Calculated properties

With DFT-r2SCAN, we obtain for WAl [I41/amd] a cell volume per atom of 15 Å³ per atom.

Calculations on B2NSb [R3m] with DFT-r2SCAN yield a cell volume per atom of 12 Å³ per atom.

With OFR2, we obtain for intermetallic NbMnPtAl [F-43m] a cell volume per atom of 14 Å³ per atom.

Calculations on MgZnSiAl2 [I4mm] with r²SCAN+D4 yield a cell volume per atom of 17 Å³ per atom.

With PET-OMat-S (machine-learned potential), we obtain for Zn2SbV3O8 [R-3m] (remark: not the ground state) a cell volume per atom of 12 Å³ per atom.

Calculations on Cd2HgZn2Te5 [R3m] with MACE-MPA-0 (machine-learned potential) yield a cell volume per atom of 34 Å³ per atom.

Calculations on the hafnium titanium oxide HfTiO4 [Pm] with HSEsol yield a cell volume per atom of 10 Å³ per atom.

With DFT-r2SCAN, we obtain for the cesium palladium sulfide Cs2PdS2 [Cmc21] a cell volume per atom of 30 Å³ per atom.

With MACE-MPA-0 (machine-learned potential), we obtain for Nd2MnReSn2 [P-4m2] a cell volume per atom of 24 Å³ per atom.

Calculations on BrI [Cmcm] (unrelaxed symmetry: Cmcm) with rev-vdW-DF2 (remark: doubtful) yield a cell volume per atom of 37 Å³ per atom.

Calculations on PtIr4Al5 [P4/m] with DFT-PBEsol yield a cell volume per atom of 14 Å³ per atom.

With PET-OMat-S (machine-learned potential), we obtain for HgAg2GeSe4 [Pmn21] (biaxial ε_∥ = -1%, (001) plane) a cell volume per atom of 27 Å³ per atom.